normal Ge-O bond in the near-interface region of the GeO$_2$/Ge(001) stack, 1.4 Å into the amorphous GeO2 from interface 1, total charge 0, reaction: among the atoms of Ge-O + H2O, a step that breaks Ge-O and O-H and forms Ge-O and O-H | RPBE (remark: one path at one site in one model; a more direct path may be much lower; more than one step, with one saddle converged; not checked against measurements) | activation energy of the forward reaction 0.86 eV | backward barrier 0.40 eV
reaction Ru(C2H5)Cp(CO)2* + H* → Ru(C2H5)(CO)2* + CpH* on Ru(10-11) | harmonic transition-state theory on r2SCAN+rVV10//rev-vdW-DF2 (remark: the same calculation in rev-vdW-DF2 missed its lab check on barriers; the saddle is only one stage's, and another may be higher; DFT didn't follow the whole path) | log10 of the forward rate coefficient in s⁻¹ per surface site at 200 °C, for unit coverages of the reactants 3.5 | log10 of the forward rate coefficient in s⁻¹ per surface site at 300 °C, for unit coverages of the reactants 5.2 | log10 of the forward rate coefficient in s⁻¹ per surface site at 400 °C, for unit coverages of the reactants 6.5 | log10 of the reverse reaction rate per site in s⁻¹ at unit coverages and 300 °C -3.5
(101)-oriented alpha-cristobalite SiO$_2$ with a silanol number of 4.9 OH/nm2 (all single silanols), reaction O-H* + BH3 → O-BH2* + H2 (first ligand exchange), 1.63 nm² surface cell | r2SCAN+rVV10 | computed E$_{gap}$ (thin slab, incl. surface states, before reaction) 6.71 eV | computed electronic gap of the thin slab model with its surface states in the TS structure 5.31 eV | computed post-reaction bandgap of the thin slab with surface states included and any volatile product desorbed 6.11 eV
gaseous Cu(vtms), name: (vinyltrimethylsilane)copper | binary-encounter-Bethe (BEB) theory on G0W0 levels//ωB97X-D3(BJ) (remark: not checked against measurements) | total electron impact ionisation cross-section at 8 eV 0.790 Å² | total electron impact ionisation cross-section at 10 eV 1.57 Å² | total electron impact ionisation cross-section at 12 eV 2.61 Å² | total electron impact ionisation cross-section at 15 eV 4.97 Å² | total electron impact ionisation cross-section at 20 eV 9.99 Å² | total electron impact ionisation cross-section at 30 eV 16.9 Å²
baddeleyite-type HfO$_2$, Al-S pair (AlHf–SO), lowest-energy configuration for each charge state | DD-r2SCAN (remark: not checked against measurements) | Ω$_{rel}$ for q = +3 with E$_F$ at the valence-band maximum -0.2 Å3 | relaxation volume of the defect with charge +3, electron chemical potential at the CBM 3.5 Å3 | linear strain dependence of the formation energy under in-plane biaxial tension on (001), defect charge +3, Fermi level pinned at the valence band edge -104 meV/% | strain derivative of the defect formation energy under uniaxial tension along [100], charge state +3, Fermi level at the VBM 76 meV/%
parallel bilayer of H-WTe2 on PtS2 sliding from AbC AbA to AbC BcB stacking, sites labeled bottom to top, uppercase for anions and lowercase for cations, strained to the same lattice parameter | r2SCAN+rVV10 (remark: not checked against measurements) | sliding barrier (out of AbC BcB stacking) 27.54 meV per unit cell | sliding barrier per area (out of AbC BcB stacking) 2.547 meV/Å² | sliding barrier (out of AbC AbA stacking) 10.57 meV per unit cell | peak interlayer shear stress (out of AbC BcB stacking) 531 MPa
substitutional As (for Si) at the B20-CoSi/Ti (001)/(0001) coincidence interface, substitution on the most open Si site at one solute atom per 1.15 nm², 6:15 surface-cell supercell, twisted 0°, Ti strained by 3.4% and -0.5% | r²SCAN (remark: not checked against measurements; an idealized interface, with no sites tried inside the Ti; the partner has distorted; r2SCAN probably overstates its magnetism; a lower structure may exist; a lower, rearranged form isn't counted; may not be fully relaxed; the host has moments that may be an artifact; the interface was relaxed in a higher electronic state) | segregation energy E$_{seg}$ (zero: solute substituting in bulk CoSi, negative: bound) -1.00 eV
Si$_2$H$_6$(ads) → SiH$_3$SiH$_2$(ads) + H(ads) on Me-amd-precovered (3.2 nm⁻²) Co/Si-terminated CoSi(100), 1.56 nm² cell, Me-amd: N,N'-dimethylacetamidinate | r2SCAN+rVV10//rev-vdW-DF2 (remark: the same calculation in rev-vdW-DF2 missed its lab check on clean surfaces' barriers; the layer has a lower arrangement that the search missed; the slab's lower magnetic state isn't used; the clean surface's cell may differ in width) | ΔΔE_TS (covered − clean, each vs. gas phase) 1.21 eV
4H-SiC, interstitial Ta atom (Ta$_\text{i}$), 4H polytype, charge +2, spin 1/2, about Cs symmetry, nucleus: Si with 3 C at 1.76 to 1.92 Å and 1 Ta at 2.26 Å, 2.26 Å from the atom with the most spin | HSE (remark: the isotropic part lacks core polarization) | Si-29 contact hyperfine constant 10.4 MHz | A$_{dip}$(²⁹Si) (A∥ = A$_{iso}$ + 2A_dip) 2.70 MHz
reconstructed clean β-Si$_3$N$_4$(0001), one impact of a neutral 50 eV Ar atom, angle of incidence 75° (normal = 0°), 1.55 Å from N 0.5 Å below the top and 1.64 Å from Si 0.9 Å below the top, 0 K, depth below the topmost host atom, negative for positions above it | r2SCAN molecular dynamics (remark: one trajectory, not a mean) | projectile depth after 0.8 fs -2.96 angstrom | projectile depth after 5 fs -2.80 angstrom | projectile depth after 9.2 fs -2.63 angstrom | projectile depth after 13.4 fs -2.46 angstrom | projectile depth after 17.6 fs -2.29 angstrom | projectile depth after 21.7 fs -2.13 angstrom
monoclinic ZrO$_2$(-111) hydroxylated to 4.5 bridged OH groups/nm², C atom (bonded to H and 2 C; one of 3 alike) of intact adsorbed ZrCp(NMe2)3, adsorbed at an areal density of 0.75/nm² | HSE06 ΔSCF on r2SCAN+rVV10 geometries (remark: its lab check passed, but had no case like this; partly dissociated, with a bond stretched by over 18%; a bond of the surface opens) | BE(C 1s) relative to E$_{vac}$ of the surface prior to adsorption (single-line experimental calibration) 288.27 eV
SiHCl$_3$(a) → SiHCl$_2$(a) + Cl(a) on Si-terminated NbSi$_2$(10-12) predosed to a coverage of 16.9 Nb atoms/nm², 1.53 nm² surface supercell | optB88-vdW//rev-vdW-DF2 (remark: the same calculation in rev-vdW-DF2 missed its lab check on clean surfaces' barriers; the surface itself rearranges; counts from the reactant's rearranged layer; the layer is metastable; the path may rise further; only an estimate, as no saddle converged; a reactant or product has no intact minimum) | apparent activation energy relative to the gas-phase reactant -0.82 eV